[LAK on r2SCAN geometries] a-InGaZnO (In:Ga:Zn = 1:4:1), O atom (bonded to 2 In and 2 Ga; 3.10 Å from the defect) at an O vacancy (charge 0; the missing O was bonded to 1 In, 2 Ga and 1 Zn; nearest metals Ga at 1.5 Å, Zn at 1.8 Å, In at 2.3 Å, Ga at 2.8 Å and Zn at 3.1 Å) (remark: such values missed their lab check; a learned potential made the glass): ¹⁷O C_Q = -1.22 MHz
[HSE06 (partly with r2SCAN force constants) + T-matrix and Boltzmann transport] germanium (Ge), Na_Ge, charge -3, Na relaxed off the site, like an interstitial beside a vacancy, no free-carrier scattering, 1e20 defects/cm³ (remark: the same calculation in r2SCAN missed its lab check on dopants that give free carriers; from a small supercell, whose images affect the defect strongly; rough, as an atom is too loosely held to be harmonic): κ_L reduction at 300 K = 61 %, increase in inverse thermal conductivity at 300 K = 23 m K/kW